Simulation summary

P4$_{2}$/mnm SnO$_{2}$ (110) on P6$_{3}$/mmc Sc$_{2}$O$_{2}$S (0001) by r2SCAN+rVV10 with HSE06 band edges → valence offset (film less substrate) -2.74 eV, conduction offset (film less substrate) -3.13 eV
Ni$_{2}$HgS$_{3}$ (space group P$\bar{3}$m1) by DFT (r2SCAN) → bulk modulus 67 GPa